We ran HSE06 on B_C in 4H-SiC (4H polytype, charge +1, spin 1, on the quasi-cubic site of C, about Cs symmetry, nucleus: C with 4 Si at 1.88 to 1.90 Å, 3.09 Å from the atom with the most spin, mean of 4 alike) (remark: the ground state is unsure) and found that its ¹³C hyperfine tensor eigenvalue with the smallest absolute value is 0.53 MHz, its intermediate-magnitude principal value of the ¹³C hyperfine tensor is 2.29 MHz, its ¹³C hyperfine tensor eigenvalue with the largest absolute value is 12.4 MHz and its core spin-polarisation contribution to the ¹³C Fermi contact term is -4.85 MHz. We ran B3LYP-D4/C-PCM on the wet-etch step in which aqueous HF2⁻ breaks the In-As bond of the InAs cluster model In(OH)2(H2O)-AsH2 (3 further explicit waters, etchant at 1 mol/L, a path on which the metal first binds the new group) (remark: this method missed its lab check; the metal has fewer neighbors than in many solids, so may react far more easily than its film; the metal may hold too few waters; ωB97M-V's barriers on metals are below measured ones) and found that its free energy rise between the two structures that determine the ωB97M-V barrier (25 °C) is 100.7 kJ/mol. We ran r2SCAN on an O atom (bonded to 2 In and 2 Zn; 2.83 Å from the defect) at an O vacancy holding one H (charge +1; as H on metal; the missing O was bonded to 3 In; nearest metals In at 2.1 Å, In at 2.2 Å, In at 2.6 Å, Zn at 3.3 Å and Zn at 3.5 Å) in a-InGaZnO (In:Ga:Zn = 3:1:2) (remark: not checked against measurements; a learned potential made the glass; without the cell's charged background, about 0.2 eV higher per unit of positive charge; with the core hole its sign may differ) and found that its O 1s BE shift (initial state only) vs. mean O BE of the defect-free film is -0.20 eV and its ΔEB(O 1s, initial state) with respect to the same site in the defect-free cell is -0.01 eV. We ran r2SCAN+rVV10//rev-vdW-DF2 on the reaction SiClF(a) → SiCl(a) + F(a) on RhSi(011) in the MnP structure with Si termination (axes b < a < c) (remark: not checked against measurements) and found that its ΔE_rxn (species adsorbed separately) is 0.08 eV. When an O vacancy near the interface of HfO2/SiO2 on the (001) surface of Si (0.4 Å into the amorphous SiO2 from interface 3, the second interface of SiO2 with HfO2, total charge +1, reaction: H in the O vacancy → the vacancy + H on a nearby anion) is calculated with HISS + transition-state theory with a kT/h prefactor (remark: one path at one site in one model; not checked against measurements), the log10 of the forward rate constant (s⁻¹) from the ZPE-corrected barrier at 125 °C is -14.2, the log10 of the forward rate constant (s⁻¹) from the ZPE-corrected barrier at 400 °C is -2.9, the decadic logarithm of the ZPVE-corrected rate constant of the reverse reaction in s⁻¹ at 125 °C is 1.7 and the decadic logarithm of the ZPVE-corrected rate constant of the reverse reaction in s⁻¹ at 400 °C is 6.5. When gaseous YF⁺ (doublet, cation of: yttrium monofluoride) is calculated with ωB97X-D3(BJ), the Hirshfeld partial charge on yttrium is 1.26 e, the Hirshfeld partial charge on fluorine is -0.26 e, the Hirshfeld spin population on the Y atom is 0.99 and the Hirshfeld spin population on the F atom is 0.01. We ran r2SCAN on r2SCAN+rVV10 geometries on a C atom (bonded to H, 2 C and Mg; one of 5 alike) of intact adsorbed MgCp2 on (2×2)-O/Ru(0001) (0.25 ML, hcp hollow) (coverage 0.99 per nm²) (remark: partly dissociated, with a bond stretched by over 18%) and found that its net Bader charge of the carbon atom in the ground state is -0.23 e, its final-state Bader charge of C, including the core-hole charge is -1.29 e, its gain in QTAIM electron population of the adsorbate due to the core hole (exaggerates the charge transfer) is 0.53 and its CLS_max − CLS_min for C 1s over like atoms (initial state) is 0.09 eV. When gaseous PhNO2 (name: nitrobenzene) is calculated with binary-encounter-Bethe (BEB) theory on Hartree-Fock orbitals with an ωB97M-V threshold, the maximum total electron-impact ionization cross section is 15.1 Å². We ran RPBE//rev-vdW-DF2 on the reaction H2O* → OH* + H* on Al-terminated RuAl(100) precovered with 20.5 O per nm² (1.07 nm² cell) (remark: the layer has a lower arrangement that the search missed; the barrier may be too high, as the path starts above the reactants' lowest state; the surface itself rearranges; the layer rearranges into a higher form than its reference, and a lower one may exist; may include a further rebuilding of the surface) and found that its ETS − E(gas-phase reactant) is 1.50 eV and its transition-state energy relative to that on the clean surface, both referenced to the gas phase is 1.33 eV. When the gas-phase reaction Cu(iPr-fmd)2 → Cu(iPr-fmd) + iPr-fmd (iPr-fmd: N,N'-diisopropylformamidinato) is calculated with a collision-limit estimate on PBE0-D3(BJ) (remark: not checked against measurements), the upper limit of log10 k∞ (k∞ in s⁻¹) at 200 °C is -8.8, the upper limit of log10 k∞ (k∞ in s⁻¹) at 300 °C is -3.5 and the upper limit of log10 k∞ (k∞ in s⁻¹) at 400 °C is 0.1. When rutile TiO2 ((110) film at 0% biaxial strain, space group P42/mnm, the ideal rutile cell's axes a ≤ b, single domain at 0 K and fixed strain) is calculated with LDA (remark: the same calculation in r2SCAN+rVV10 missed its lab check; undoped rutile TiO2 comes out much too soft), the mean static dielectric constant ε0 is 243, the static dielectric constant εs normal to the film plane is 196, the εs along a is 196, the static permittivity εb is 196 and the static k value in the c direction is 336. When a Cl atom (bonded to 3 Mo of the surface; one of 4 alike) of reacted Si2Cl6 (split into 2 × ClSi (on Mo) and 4 × Cl (on Mo)) on clean Mo(110) (coverage 0.89 per nm²) is calculated with RPBE ΔSCF on r2SCAN+rVV10 geometries (remark: not checked against measurements; other products may be lower), the Cl 2p3/2 XPS chemical shift referenced to Cl bonded to Si in the free Si2Cl6 molecule after addition of the adsorbate-free surface's work function is -2.60 eV. We ran rev-vdW-DF2 on an ordered monolayer of the carboxylic acid C9H18O2 (R-COOH → RCOO* + ½ H2, R = octyl) on bare Co(0001) (5.44 molecules per nm², 2 per cell) and found that its number of gauche defects in the tails is 0 per cell, its mean number of adsorbate–substrate bonds is 2 per molecule and its average O(molecule)–Co(surface) bond distance is 1.98 angstrom. We ran optB88-vdW//rev-vdW-DF2 on CH3C(C)N* → CH2C(C)N* + H* on the Al-terminated Al3Ta(110) surface (remark: not checked against measurements) and found that its ΔE_rxn (species adsorbed separately) is 0.85 eV. We ran r2SCAN on an In atom (bonded to 6 O; 3.75 Å from the defect) at an O vacancy (charge 0; the missing O was bonded to 3 In and 1 Ga; nearest metals Ga at 1.8 Å, In at 2.0 Å, In at 2.3 Å, In at 2.6 Å and Ga at 3.6 Å) in amorphous InGaZnO4 (remark: not checked against measurements; a learned potential made the glass; it may ionize in a larger cell; with the core hole its sign may differ) and found that its In 1s BE shift (initial state only) vs. mean In BE of the defect-free film is -0.10 eV and its ΔEB(In 1s, initial state) with respect to the same site in the defect-free cell is -0.02 eV. When clean beta-phase Ga2O3(010) substrate after ClF3 adsorption (coverage 0.73 per nm², intact) is calculated with ωB97M-V//r2SCAN+rVV10 (remark: not checked against measurements; the surface is metastable, as it has a lower form; at best metastable, as a reacted form is lower in r2SCAN+rVV10), the ΔE_ads (negative means binding) is -0.96 eV. We ran RPBE//r2SCAN+rVV10 on the reaction 1/2 Br2(g) → Br(surface) on clean p(2×2)-reconstructed Si(100) surface with asymmetric (buckled) dimers after uptake of 8.5 Br atoms/nm² (1.18 nm² cell) (remark: r2SCAN+rVV10 missed its lab check on metals; a rebuilt layer, which a real surface needn't reach) and found that its mean differential reaction energy over the range from zero to this coverage is -1.47 eV and its avg. reaction energy, initial coverage 6.8 nm⁻², final coverage as stated is 0.31 eV. We ran ωB97M(2)//PBE0-D3(BJ) on the gas-phase reaction BMe2(tBu) → BHMe2 + Me2C=CH2 (remark: not checked against measurements) and found that its ΔH_298K for the reaction is 111.0 kJ/mol. When Mg-substituted polar orthorhombic ZrO2 with Mg on 3.12% of cation sites and 1.56% of the O sites vacant to compensate it ((111) film at +1% biaxial strain, one quasi-random Zr31MgO63 cell, single domain, axis 1 the long one and 3 along the polarization as counted from fluorite) is calculated with LDA (remark: not checked against measurements), the elastic tensor component C11 is 349 GPa, the elastic tensor component C22 is 376 GPa, the elastic tensor component C33 is 373 GPa, the elastic tensor component C23 is 127 GPa, the elastic tensor component C13 is 112 GPa and the elastic tensor component C12 is 140 GPa. When the formation of [Co(C6H5N3)(H2O)5]²⁺ from [Co(H2O)6]²⁺ and C6H5N3 in aqueous solution with release of H2O (ligand, in any protonation state: benzotriazole) is calculated with ωB97M-V/C-PCM//B3LYP-D4 with no outer waters (remark: the same calculation in ωB97M-V/SMD missed its lab check), the log10 of the association constant at 25 °C is 0.9. When the gas-phase reaction Al(CH3CH(CH3)O)(N(CH3)2)2 → Al(CH3CH(CH3)O)(N(CH3)2) + N(CH3)2 is calculated with RPBE//PBE0-D3(BJ) (remark: not checked against measurements), the ΔH_298K of reaction is 303.4 kJ/mol. When HfO2 (space group P21/c) (baddeleyite structure, axes a < b < c, β = 100°, in shear on (101) along [010], other stresses relaxed) is calculated with PBEsol, the true shear stress at a shear strain of 18.4% is 13.0 GPa. We ran PW6B95-D3(BJ)//ωB97X-D3(BJ) on the encounter complex in the gas-phase protolytic reaction of MoF5 with HCl yielding MoClF4 and HF (doublet) (remark: not checked against measurements) and found that its H_rel (298 K, separated reactants as zero) is -23.9 kJ/mol. When the reaction Al* + 3 F* + 3 CH3OH(g) → Al vacancy + Al(OCH3)3(g) + 3 HF(g) at a top Al atom (originally bonded to 2 O and 2 F) on a-Al2O3 with an areal fluorine density of 7.2×10¹⁴ cm⁻² (1.11 nm² cell) is calculated with r2SCAN+rVV10 (remark: this method missed its lab check on which materials etch; one patch of a glass that a learned potential made; the surface is metastable, as it has a lower form), the energy change of the overall reaction per etched atom is 4.88 eV. When MoO2(NH)Cl2* → MoO2(HCl)NCl* on the Mo/N-terminated β-Mo2N(001) surface is calculated with rev-vdW-DF2 (remark: this method missed its lab check; no saddle was found on the path; the top lies below the separated reactants or products), the energy of the highest point on the proposed path relative to the adsorbed reactant is 1.21 eV. We ran B2GP-PLYP-D3(BJ)//ωB97X-D3(BJ) on the gas-phase EI fragmentation IrO2(OH)2 + e⁻ → [IrO(OH)2]⁺ + O + 2e⁻ (remark: not checked against measurements) and found that its thermochemical reaction threshold ΔE(0 K) is 12.31 eV. When dissociative electron capture by gaseous PHBr2 to give PHBr + Br⁻ is calculated with r2SCAN-D4//ωB97X-D3(BJ) (remark: not checked against measurements), the thermochemical reaction threshold ΔE(0 K) is -0.66 eV. When C_i in beta-Si3N4 (space group No. 176) (net spin 0 μB at charge +4 and 1 μB at charge +3) is calculated with r2SCAN (remark: a lower electronic state was found; an unsure charge correction; one charge would lose its carrier to a band; such values missed their lab check), the relaxation energy in charge state +4, from the equilibrium geometry of charge state +3 is 1.27 eV, the Huang–Rhys S of the final charge state +4 after a vertical transition at the geometry of charge state +3 is 16, the 1D effective phonon energy ħΩ, charge +4, +4/+3 CCD is 74 meV, the relaxation energy in charge state +3, from the equilibrium geometry of charge state +4 is 1.18 eV, the Huang–Rhys S of the final charge state +3 after a vertical transition at the geometry of charge state +4 is 15 and the 1D effective phonon energy ħΩ, charge +3, +4/+3 CCD is 71 meV. When Fe_Al in wurtzite AlN (space group No. 186) is calculated with DD-RSH-CAM, the shortest Fe–N bond length, q = +1 is 1.93 angstrom, the magnitude of the Fe displacement from its lattice site for defect charge +1 is 0.06 angstrom, the shortest Fe–N bond length, q = 0 is 1.96 angstrom, the magnitude of the Fe displacement from its lattice site for defect charge 0 is 0.01 angstrom, the shortest Fe–N bond length, q = -1 is 2.04 angstrom and the magnitude of the Fe displacement from its lattice site for defect charge -1 is 0.02 angstrom. When C_O in quartz (SiO2) (space group No. 154) (charge -1, spin 1/2, about C1 symmetry, nucleus: O with 2 Si at 1.59 to 1.64 Å, 2.81 Å from the atom with the most spin) is calculated with r2SCAN on HSE06 geometries, the ¹⁷O CQ is -4.98 MHz and the spin density integrated over the atom's Voronoi cell is 0.007 electrons. We ran r2SCAN+rVV10 on Pd adatom on freestanding perfect graphene, biaxially stretched by 6% (where it lands) and found that its Pd Bader charge is 0.24 e, its μ_Pd (Hirshfeld) is 0.00 μ_B, its net magnetic moment (spin) is 0 μ_B and its nearest-neighbor Pd–C distance is 2.11 angstrom. When the reaction B-O + NH3 → B-NH2 + H-O of one molecule with one B-O bond in borophosphosilicate glass (BPSG) with 3 B and 2 P atoms per 14 Si atoms (Si28B6P4O75 cell) (at one 1.38 Å bond picked for a low transition state, with the attacked B bonded to 3 O, and the leaving O to 1 B and 1 P at an angle of 140° to the bond) is calculated with rev-vdW-DF2 on r2SCAN+rVV10 geometries (remark: barely checked against measurements; the glass is a bond-switching model; other bonds change too; probably about 0.2 eV too low, to judge by coupled cluster on molecules), the transition-state energy relative to the gas-phase molecule and pristine glass is 0.10 eV and the transition-state energy above the molecule's lowest state beside the bond is 1.03 eV.